Calculated properties

crystal & system & method & remark & E$_{B}$ vs. free CH$_{3}$ radical, positive if bound, constant charge 0 [eV] & binding energy (positive if bound) relative to a free CH3 radical (Fermi level at the VBM of 4H-SiC) [eV] & binding energy (positive if bound) relative to a free CH3 radical (Fermi level at mid-gap of 4H-SiC) [eV] & binding energy (positive if bound) relative to a free CH3 radical (Fermi level at the CBM of 4H-SiC) [eV] \\
\hline
C dangling bond (backed by three C, a C on a Si site of the top layer) with added CH3 near the interface of SiO2 on the polar faces of 4H-SiC (model 4) & 4H-SiC(0001) Si-face/SiO$_{2}$, interface no. 1, 1.1 Å on the semiconductor side & r²SCAN & one site in one model; the site was built around H, so may be tight; a lower structure may be missing; its depth differs with its charge; not checked against measurements & 2.70 & 1.65 & 2.70 & 2.70 \\